Calculated properties

S₃SeTiZr in P3m1, Lu substituting for Zr (Lu_Zr), 1/4 substitution by rev-vdW-DF2 → unit-cell parameter a 3.575 angstrom, c 11.59 angstrom, mean dopant-site bond length (CN = 6) 2.609 angstrom, relative change in volume per atom 0.185 %
Se₂SnTe₂Zr in P2/m, nanosheet, 1 monolayer by PBE+D3(BJ) → cleavage energy 0.37 J/m²
C₂Ge₂Si₃Sn in Pmm2, B substituting for C (B_C) (next to 4 Si), 1/8 substitution by PBEsol → unit-cell parameter a 3.210 angstrom, b 3.747 angstrom, c 10.96 angstrom, mean dopant-site bond length (CN = 4) 2.038 angstrom, relative change in volume per atom 1.202 %
Ta2Si in I4/mcm, Sn substituting for Si, 25% Sn by r2SCAN+SOC → DOS within ~0.4 eV of EF 0.492 states/eV per atom